Computed values

W₃TeSe₈ (R-3m)
functional: rVV10
remark: doubtful: the cell and its end members may not have kept one structure
mixing enthalpy with respect to R-3m TeSe₂ and R-3m WSe₂: 183.9 meV per atom

WTe3Se8 (R-3m)
functional: r2SCAN+rVV10
remark: doubtful: the cell and its end members may not have kept one structure
mixing enthalpy with respect to R-3m TeSe₂ and R-3m WSe₂: 33.01 meV per atom

WTeSe4 (P2/m)
functional: rVV10
remark: doubtful: the cell and its end members may not have kept one structure
mixing enthalpy with respect to R-3m TeSe₂ and R-3m WSe₂: 82.33 meV per atom